According to RPBE//rev-vdW-DF2, cyclo[CH2CH2CHCHCH] adsorbed on Ni/Si-terminated NiSi(010) (axes b < a < c) (remark: the same calculation in rev-vdW-DF2 missed its lab check) has a formation energy relative to CH$_4$(g) and H$_2$(g) of 5.28 eV.